{"formula": "NaLi2AsO4", "sg": "Pmn2_1", "case": "Pt substitutional on Li (Pt_Li), 25% Pt-doped", "xc": "WC", "remark": "doubtful", "net spin moment of the cell [μB]": 0.194, "largest spin moment on one atom [μB]": 0.118}
{"formula": "InGaZnO4", "sg": "R3m", "case": "neutral N interstitial, 28-atom cell", "xc": "TASK", "net spin moment of the cell [μB]": 1, "largest spin moment on one atom [μB]": 0.574}